Computed values

Co substituting for Al at the Σ5 (310)[001] symmetric tilt grain boundary in RuAl with the CsCl structure (substituting for Al 2.5 Å from the boundary plane, one solute atom per 0.84 nm²) was studied in r²SCAN (remark: not checked against measurements), where its solute binding energy relative to a substitutional site in bulk RuAl, negative if bound equals 0.32 eV.
Ti substituting for Al at the metastable form of the coincidence interface of RuAl(110) with O-terminated α-quartz SiO2(0001) (substituting on the most compressed Al site, one solute atom per 1.26 nm², matched at 10:6 surface cells, rotated by 0°, SiO2 strained by 1.1% and -1%) was studied in r²SCAN (remark: not checked against measurements; an idealized interface, with no sites tried inside the SiO2; the partner has distorted; the clean interface may be only metastable; may not be fully relaxed; the host has moments that may be an artifact; the interface was relaxed in a higher electronic state), where its solute binding energy relative to a substitutional site in bulk RuAl, negative if bound equals 0.53 eV.
substitutional S on Al sites at the RuAl(110)/TaN(0001) interface (WC-type TaN, Ta-terminated) (substituting for Al 3.4 Å from the interface plane, one solute atom per 1.51 nm², matched at 6:10 surface cells, rotated by 24.7°, TaN strained by 1.6% and -0.5%) was studied in r²SCAN (remark: not checked against measurements; an idealized interface, with no sites tried inside the TaN), where its solute binding energy relative to a substitutional site in bulk RuAl, negative if bound equals 0.16 eV.
Within r²SCAN, substitutional Cl on Al sites at the RuAl(110)/TiN(111) interface (Ti-terminated TiN) (substituting on the most open Al site, one solute atom per 1.64 nm², matched at 13:21 surface cells, rotated by 11.3°, TiN strained by 1.7% and -1.2%) (remark: not checked against measurements; an idealized interface, with no sites tried inside the TiN) is found to have a solute binding energy relative to a substitutional site in bulk RuAl, negative if bound of -0.85 eV.